orthorhombic Pt2CuSi in Fmmm / r²SCAN / DOS near EF (about ±0.2 eV): 0.258 states/eV per atom
wurtz-kesterite Ag2ZnSiS4 / SCAN0 / calculated minimum vertical band gap: 4.002 eV; vs experimental value: band gap 3.28 eV (monoclinic, direct)
tetragonal Mg2PdAl in P4/mmm, -3.6% uniaxial strain along [100], other dimensions held / mBEEF / DOS near EF (about ±0.2 eV): 0.309 states/eV per atom / average Fermi velocity: 9.630 10⁵ m/s / E_strain: 6.683 meV per atom / uniaxial tensile stress (negative in compression): -3.850 GPa
Cd2Sn2SiO8 in C2/m / r²SCAN / volume: 12.9 A^3/atom
tetragonal NbMoAl6 in P4/mmm, -1.5% uniaxial strain along [001] / SevenNet-0 (machine-learned potential) / volume: 15.5 A^3/atom
rhombohedral RaSiCl6 in R-3 / HSE06 / calculated VBM–CBM gap: 4.54 eV
cubic CoNi7 in Fm-3m / r²SCAN / reflectivity R(λ = 589 nm): 67.92 % / index of refraction at 589 nm: 2.528 / absorption index k at 589 nm: 4.368 / index of refraction at 193 nm: 1.501 / absorption index k at 193 nm: 2.179
rhombohedral ZnAlPSe in R3m / PBEsol / lowest zone-center optical phonon frequency (negative if imaginary): 76.13 cm^-1 / mean high-frequency relative permittivity: 7.793 / orientationally averaged refractive index in the long-wavelength limit: 2.792
NiCo6Ge in P-6m2 / HSE06 / calculated VBM–CBM gap: 0.00 eV
WCoNiCu in Pmmm / HSE06 / DOS near EF (about ±0.2 eV): 0.873 states/eV per atom / average Fermi velocity: 3.427 10⁵ m/s
triclinic Cd5S2Se2Te in P1 / PBEsol / shear sound speed (polycrystalline): 1.975 km s⁻¹ / θD from elastic constants: 232.1 K
monoclinic Hg2Sn2AsSb3 in Cm / MS-PBEl / DOS near EF (about ±0.4 eV): 0.166 states/eV per atom
tetragonal YAg2Pb2 in I4/mmm / PET-OMAD-S (machine-learned potential) (remark: without LO-TO splitting) / top zone-centre optical mode: 137 cm^-1
NiCr2SnO6 in R3, +1.5% biaxial strain in the (11-20) plane, other dimensions held / PBEsol / total magnetic moment per atom: 0.40 μ_B/atom
Sn5SSe3Te in I4mm / r²SCAN / a-axis lattice constant: 4.289 angstrom / lattice constant c: 30.80 angstrom / volumetric mass density: 5.804 g cm⁻³ / mean NN distance: 2.822 angstrom / minimum first-shell coordination distance d_min of Sn: 2.669 angstrom / distance from tin to the furthest atom in its first coordination sphere: 3.663 angstrom
Ru2IrCo3Ni2 in Pmmm, -0.75% biaxial strain in the (001) plane / OFR2 / DOS near EF (about ±0.2 eV): 1.078 states/eV per atom / spin polarization near EF: -6.31 % / maximum local spin moment: 1.669 μ_B